- gas-phase reaction [Ga(NHMe)3]2 → 2 Ga(NHMe)3: a collision-limit estimate on ωB97M(2)//PBE0-D3(BJ) (remark: not checked against measurements) upper bound on log10(k∞/s⁻¹) at 200 °C 2.5, upper bound on log10(k∞/s⁻¹) at 300 °C 5.6, upper bound on log10(k∞/s⁻¹) at 400 °C 7.7
- gas-phase reaction Cu(nacnac)(C2H4) → Cu(nacnac) + C2H4, nacnac: N,N'-dimethyl-2,4-pentanediiminato: a collision-limit estimate on ωB97M-V//PBE0-D3(BJ) (remark: not checked against measurements) upper bound on log10(k∞/s⁻¹) at 200 °C 4.7, upper bound on log10(k∞/s⁻¹) at 300 °C 7.1, upper bound on log10(k∞/s⁻¹) at 400 °C 8.8
- gas-phase reaction ZrCp(NEt2)3 → ZrCp(NEt2)2 + NEt2: a collision-limit estimate on ωB97M-V//PBE0-D3(BJ) (remark: not checked against measurements) upper bound on log10(k∞/s⁻¹) at 200 °C -16.0, upper bound on log10(k∞/s⁻¹) at 300 °C -9.6, upper bound on log10(k∞/s⁻¹) at 400 °C -5.0
- the gas-phase reaction YCl2(NEt2) → YCl2 + NEt2: a collision-limit estimate on CCSD(T)//PBE0-D3(BJ) (remark: not checked against measurements) upper bound on log10(k∞/s⁻¹) at 200 °C -22.6, upper bound on log10(k∞/s⁻¹) at 300 °C -15.3, upper bound on log10(k∞/s⁻¹) at 400 °C -10.1
- gas-phase reaction Ga(nBu)Cl2 → GaCl2 + nBu: a collision-limit estimate on PBE0-D3(BJ) (remark: not checked against measurements) upper bound on log10(k∞/s⁻¹) at 200 °C -12.1, upper bound on log10(k∞/s⁻¹) at 300 °C -6.5, upper bound on log10(k∞/s⁻¹) at 400 °C -2.5
- the gas-phase reaction SiH3(OtBu) → SiH3 + OtBu: a collision-limit estimate on ωB97M-V//PBE0-D3(BJ) (remark: not checked against measurements) upper bound on log10(k∞/s⁻¹) at 200 °C -32.7, upper bound on log10(k∞/s⁻¹) at 300 °C -23.7, upper bound on log10(k∞/s⁻¹) at 400 °C -17.5
- gas-phase reaction Te(SiH3)Cl → TeCl + SiH3: a collision-limit estimate on ωB97M(2)//PBE0-D3(BJ) (remark: not checked against measurements; spin-orbit coupling is treated only roughly) upper bound on log10(k∞/s⁻¹) at 200 °C -10.6, upper bound on log10(k∞/s⁻¹) at 300 °C -5.8, upper bound on log10(k∞/s⁻¹) at 400 °C -2.4
- the gas-phase reaction Ti(NMe2)(OiPr)3 → Ti(OiPr)3 + NMe2: a collision-limit estimate on ωB97M(2)//PBE0-D3(BJ) (remark: not checked against measurements) upper bound on log10(k∞/s⁻¹) at 200 °C -12.4, upper bound on log10(k∞/s⁻¹) at 300 °C -6.5, upper bound on log10(k∞/s⁻¹) at 400 °C -2.4
- gas-phase reaction Co(SiH3)(CO)4 → Co(SiH3)(CO)3 + CO: a collision-limit estimate on PBE0-D3(BJ) (remark: not checked against measurements) upper bound on log10(k∞/s⁻¹) at 200 °C 1.0, upper bound on log10(k∞/s⁻¹) at 300 °C 4.0, upper bound on log10(k∞/s⁻¹) at 400 °C 6.1
- gas-phase reaction GaMe3(NHMe2) → GaMe3 + HNMe2: a collision-limit estimate on ωB97M-V//PBE0-D3(BJ) (remark: not checked against measurements) upper bound on log10(k∞/s⁻¹) at 200 °C 9.3, upper bound on log10(k∞/s⁻¹) at 300 °C 10.8, upper bound on log10(k∞/s⁻¹) at 400 °C 11.9
- the gas-phase reaction AsH2Ph → AsH2 + Ph: a collision-limit estimate on ωB97M(2)//PBE0-D3(BJ) (remark: not checked against measurements) upper bound on log10(k∞/s⁻¹) at 200 °C -16.4, upper bound on log10(k∞/s⁻¹) at 300 °C -10.4, upper bound on log10(k∞/s⁻¹) at 400 °C -6.1
- gas-phase reaction WF3(OH)3 → WF2(OH)3 + F: a collision-limit estimate on ωB97M-V//PBE0-D3(BJ) (remark: not checked against measurements) upper bound on log10(k∞/s⁻¹) at 200 °C -31.3, upper bound on log10(k∞/s⁻¹) at 300 °C -22.7, upper bound on log10(k∞/s⁻¹) at 400 °C -16.7
- gas-phase reaction Pb(OEt)4 → Pb(OEt)3 + OEt: a collision-limit estimate on PBE0-D3(BJ) (remark: not checked against measurements) upper bound on log10(k∞/s⁻¹) at 200 °C 3.1, upper bound on log10(k∞/s⁻¹) at 300 °C 6.2, upper bound on log10(k∞/s⁻¹) at 400 °C 8.4
- gas-phase reaction Si(SiH3)F3 → SiF3 + SiH3: a collision-limit estimate on ωB97M-V//PBE0-D3(BJ) (remark: not checked against measurements) upper bound on log10(k∞/s⁻¹) at 200 °C -20.4, upper bound on log10(k∞/s⁻¹) at 300 °C -13.7, upper bound on log10(k∞/s⁻¹) at 400 °C -9.0
- gas-phase reaction InCl2(NEtMe) → InCl2 + NEtMe: a collision-limit estimate on ωB97M-V//PBE0-D3(BJ) (remark: not checked against measurements) upper bound on log10(k∞/s⁻¹) at 200 °C -6.0, upper bound on log10(k∞/s⁻¹) at 300 °C -1.5, upper bound on log10(k∞/s⁻¹) at 400 °C 1.6
- gas-phase reaction Co(Me-amd)3 → Co(Me-amd)2 + Me-amd, Me-amd: N,N'-dimethylacetamidinato: a collision-limit estimate on ωB97M-V//PBE0-D3(BJ) (remark: not checked against measurements; the functionals disagree widely; a ground state's spin is unsure) upper bound on log10(k∞/s⁻¹) at 200 °C 3.1, upper bound on log10(k∞/s⁻¹) at 300 °C 6.4, upper bound on log10(k∞/s⁻¹) at 400 °C 8.8